DFT results

HfZrSn<sub>2</sub>S<sub>8</sub> (No. 12), +1% uniaxial strain along [010], other dimensions held / MACE-MPA-0+D3(BJ) (machine-learned potential) / E(ε) − E(0): 0.764 meV/atom / uniaxial stress (tension positive): 1.044 GPa
InGa3Al2N6 (Cm), -1% uniaxial strain along [010] / GGA-PBE / E(ε) − E(0): 0.987 meV/atom / uniaxial stress (tension positive): -2.639 GPa
α-quartz silicon(IV) oxide (No. 154), +1.6% biaxial strain in the (0001) plane, other dimensions held / SCAN (remark: doubtful: it includes the strain energy of another functional's geometry) / E(ε) − E(0): -1.887 meV/atom
Hf<sub>2</sub>ZrTi<sub>2</sub>N<sub>5</sub> (No. 44), +0.8% biaxial strain in the (100) plane / MACE-MPA-0 (machine-learned potential) / E(ε) − E(0): 2.026 meV/atom / average in-plane stress (σ<sub>xx</sub> + σ<sub>yy</sub>)/2 (tensile > 0): 3.625 GPa
HfZrSi2 (P21/c), -1.5% uniaxial strain along [001] / PET-MAD-S 1.6 (machine-learned potential) / E(ε) − E(0): 2.587 meV/atom / uniaxial stress (tension positive): -3.229 GPa
B2 MnPd, +2% uniaxial strain along [001] / PET-OMat-S (machine-learned potential) / E(ε) − E(0): -0.075 meV/atom / uniaxial stress (tension positive): -0.143 GPa
C14 YOs<sub>2</sub>, -1.5% biaxial strain in the (0001) plane / LDA (remark: doubtful) / E(ε) − E(0): 8.862 meV/atom
TaW (Cmmm), +3% uniaxial strain along [010], other dimensions held / SevenNet-0 (machine-learned potential) / E(ε) − E(0): 17.07 meV/atom / uniaxial stress (tension positive): 10.31 GPa
rutile titanium(IV) oxide (No. 136), +3% biaxial strain in the (110) plane, other dimensions held / vdW-DF2 / E(ε) − E(0): 31.21 meV/atom / average in-plane stress (σ<sub>xx</sub> + σ<sub>yy</sub>)/2 (tensile > 0): 14.07 GPa
BaSrHfZrO<sub>6</sub> (No. 216), +2% biaxial strain in the (001) plane / GGA-PBE / E(ε) − E(0): 11.60 meV/atom / average in-plane stress (σ<sub>xx</sub> + σ<sub>yy</sub>)/2 (tensile > 0): 6.332 GPa
Zn<sub>3</sub>InAlO<sub>6</sub> (No. 160), -0.5% biaxial strain in the (0001) plane / PET-OMat-S (machine-learned potential) / E(ε) − E(0): 0.443 meV/atom / average in-plane stress (σ<sub>xx</sub> + σ<sub>yy</sub>)/2 (tensile > 0): -1.225 GPa
tantalum(III) nitride (TaN) (No. 189), -0.8% uniaxial strain along [0001] / MACE-MPA-0 (machine-learned potential) / E(ε) − E(0): 0.817 meV/atom / uniaxial stress (tension positive): -2.905 GPa
Y<sub>6</sub>ScInN<sub>8</sub> (No. 12), +3.6% shear strain between [001] and [010] / GGA-PBE / E(ε) − E(0): 6.324 meV/atom / shear stress τ: 3.979 GPa
Ga<sub>3</sub>AlP<sub>4</sub> (No. 160), -1.2% biaxial strain in the (0001) plane / GFN1-xTB (tight binding) / E(ε) − E(0): 3.130 meV/atom / average in-plane stress (σ<sub>xx</sub> + σ<sub>yy</sub>)/2 (tensile > 0): -1.919 GPa
Cd₄SSeTe₂ (P3m1), ε_[0001] = +1%, uniaxial / GGA-PBEsol / E(ε) − E(0): 0.466 meV/atom / uniaxial stress (tension positive): 0.543 GPa
GeSi2N4 (P21/m), +1.6% biaxial strain in the (001) plane / GGA-PBE (remark: doubtful) / E(ε) − E(0): 6.944 meV/atom